Task: estimate the r²SCAN result for zinc-blende SiGe.
Answer: computed band gap E$_g$ 0.8 eV
As measured, Si0.5Ge0.5 (alloy, amorphous) has an optical gap of 1.45 eV (film, hydrogenated a-Si,Ge:H, about 50 at.% Ge, glow discharge, Tauc plot).

Q: What does PBEsol give for Cs2IrCl6 [Fm-3m]?
A: The mean atomic volume is 29 Å^3/atom.

Task: estimate the PBE result for neutral interstitial Ni in rubidium nickel chloride (RbNiCl$_3$) [No. 194] (30-atom cell, chemical potentials of the pure elements).
Answer: formation energy 1.8 eV

Q: What does WC give for a neutral Te vacancy defect in InAlCTe [No. 160] (28-atom cell, chemical potentials of the pure elements) (remark: doubtful: it includes the strain energy of another functional's geometry)?
A: The formation energy is -1.1 eV.